Crystal; Symmetry; System; Functional; Calculated bandgap energy [eV]; observed
Ba₂PdCuP₂; P6̄m2; -; DFT-r2SCAN; 0.0; -
Y6SbAs3Se2; C2; -; HSE12s; 0.0; -
Ag2Ga2SeTe3; C2; -; DFT-r2SCAN; 0.7; -
NaAgFeBr₄; P2/m; -; DFT-PBEsol; 0.0; -
MgIr₂Ga; P4/mmm; +1.5% biaxial strain in the (100) plane, other dimensions held; SCAN+rVV10; 0.0; -
K₂CdGeS₄; C2; on the lattice of K2CdSnS4; DD-RSH-CAM; 4.2; -
LaHgBiO; P4/nmm; -; SCAN+rVV10; 0.0; -
GaSeBr; P2₁/m; -; SCAN; 2.1; -
HfSiC₂; P3m1; +1% uniaxial strain along [0001], other dimensions held; MN12-SX; 2.0; -
rutile-type WO₂; -; -; HSEsol+SOC; 0.0; -
LaPt₂CuSi₂; P3̄m1; on the lattice of LaPt2PdSi2; DFT-HSE06; 0.0; -
rock-salt CaO; Fm-3m; -; DFT-HSE06; 5.3; band gap = 7.0 eV (NaCl type, approximate value)